Crystal & System & Theory & Remark & log10 permeability in mol/(m s Pa) at 25 °C (dilute-gas limit, median of 5 cells) \\
\hline
amorphous SiO2 & one Kr atom & transition-state theory on PBE0-D3(BJ) on r2SCAN+rVV10 geometries & not checked against measurements; a learned potential made the glass; may hold only below about 10^5 Pa; uncertain by an order of magnitude or more & -42.1 \\